First-principles data

Crystal & Space group & System & Functional & Remark & Result \\
\hline
C impurity in a Σ3 [1-10](112) symmetric tilt boundary of FCC Rh & - & interstitial impurity, 2.83 impurity atoms per nm² & DFT (r2SCAN) & - & shortest C-Rh distance 2.01 Å; Bader charge of the C solute -0.57 e; expansion normal to the boundary, relative to the clean one 0.10 Å \\
m-phase Hf$_{0.25}$Zr$_{0.75}$O$_2$ (P21/c) with a cerium content of 3.12% of all cations & - & unstressed, disorder represented by a single Zr$_{24}$Hf$_7$CeO$_{64}$ quasirandom cell & DFT (LDA) & not checked against measurements & energy relative to the polar Pca21 phase -34.9 meV per formula unit \\
amorphous InGaZnO4 & - & O atom (bonded to 1 In, 1 Ga and 2 Zn; 3.28 Å from the defect) at an O vacancy (charge 0; the missing O was bonded to 1 In, 1 Ga and 1 Zn; nearest metals Ga at 1.8 Å, In at 2.1 Å, Zn at 2.4 Å, Ga at 2.8 Å and Ga at 3.2 Å) & HSE06 on r2SCAN geometries & such values missed their lab check; a learned potential made the glass; it may ionize in a larger cell & quadrupole coupling C_Q of ¹⁷O 1.76 MHz \\
amorphous In-Ga-Zn oxide (In:Ga:Zn = 3:1:1) & - & O atom (bonded to 1 In, 1 Ga and 1 Zn; 3.72 Å from the defect) at an O vacancy holding one H (charge -1; as H on metal; the missing O was bonded to 2 In and 1 Zn; nearest metals In at 1.6 Å, In at 2.1 Å, In at 2.2 Å, Zn at 2.6 Å and Zn at 3.1 Å) & DFT (r2SCAN) & such values missed their lab check; a learned potential made the glass; it may ionize in a larger cell; metals trap two of the electrons, and in HSE06 such forms are almost never as stable as charge +1 & quadrupole coupling C_Q of ¹⁷O 4.17 MHz; field-gradient asymmetry η 0.62 \\
In-Zn-O in the amorphous phase (In:Zn at. ratio 1:1) & - & O atom (bonded to 4 Zn; 3.96 Å from the defect) at interstitial H (charge -1; as a hydroxyl; nearest metals Zn at 2.4 Å, Zn at 2.6 Å, Zn at 2.7 Å, Zn at 2.7 Å and Zn at 2.9 Å) & HSE06 on r2SCAN geometries & such values missed their lab check; a learned potential made the glass; it may ionize in a larger cell; metals trap two of the electrons, and in HSE06 such forms are almost never as stable as charge +1; includes a lasting rearrangement of the glass & quadrupole coupling C_Q of ¹⁷O 0.71 MHz \\
aqueous cleavage of the Ge-Ge bond of GeH3-GeH3 (a cluster model of germanium) by water & - & extra explicit H2O: 3, medium: pure water, mechanism: direct with no adduct & ωB97M-V/SMD//B3LYP-D4 & this method missed its lab check; no saddle was found, so a constrained structure stands in for it & electronic energy of the first transition state relative to the separated reactants (Ge-O forms and Ge-Ge breaks) 137.9 kJ/mol \\
ruthenium metal (Ru) & P6$_3$/mmc & [10-11] tensile deformation with full transverse and shear relaxation & DFT (r2SCAN) & - & volume change (at 10.6% tensile strain) 4.7 %; volume change (at 11.2% tensile strain) 4.5 %; volume change (at 12.5% tensile strain) -1.5 % \\
a-HfO$_2$ with a surface OH coverage of 6.7 per nm² & - & reaction O-H* + HfCp2Cl2 → O-Hf(C5H5)Cl2* + CpH (HfCp2Cl2 = dichlorobis(cyclopentadienyl)hafnium) at a full inhibitor layer of acetylacetone (enol) (bound by Hacac + OH* → C5H7O2* + H2O; 3.3 per nm²), 1.19 nm² supercell, gas pressure 10 Pa & transition-state theory on HSE06-D3(BJ)//r2SCAN+rVV10 & not checked against measurements; from a constrained structure, not a true saddle; one patch of a glass that a learned potential made; with estimated vibrations & log10 of the rate constant of the reaction from the adsorbed state in s⁻¹ (250 °C) -27.2 \\
Ta$_2$AlC & P6$_3$/mmc & neutral C vacancy, μ_C taken from the elemental phase & DFT (r2SCAN) & not checked against measurements & formation energy 2.2 eV \\
alpha-GeTe & R3m & Zr on Ge's site & r2SCAN+rVV10 & - & Bader charge of the Zr atom (defect charge +2) 1.76 e; Bader charge of the Zr atom (defect charge +1) 1.58 e; Bader charge of the Zr atom (defect charge 0) 1.52 e \\
bare WC(0001), ending in W & - & reaction Hf(NMe2)4 → Hf(NMe2)3* + NMe2* (Hf(NMe2)4 = tetrakis(dimethylamido)hafnium), 0.88 nm² supercell, gas pressure 10 Pa & transition-state theory on optB88-vdW//r2SCAN+rVV10 & r2SCAN+rVV10 missed its lab check on sticking probabilities; crowded by its periodic images; with estimated vibrations & log10 of the rate constant of the reaction from the adsorbed state in s⁻¹ (250 °C) 4.4 \\
N on O's site in amorphous In-Ga-Zn oxide (In:Ga:Zn = 1:1:2) & - & at an O site originally bonded to Zn at 1.96 Å, Zn at 1.97 Å, Zn at 2.12 Å, In at 2.17 Å, Fermi level at the conduction band minimum, against ½N2 and ½O2 & hybrid DFT (HSE06) & a learned potential made the glass; not checked against measurements, and a related check on crystals missed; one site in one model & formation energy (charge +1) 6.20 eV; formation energy (charge -1) 3.78 eV \\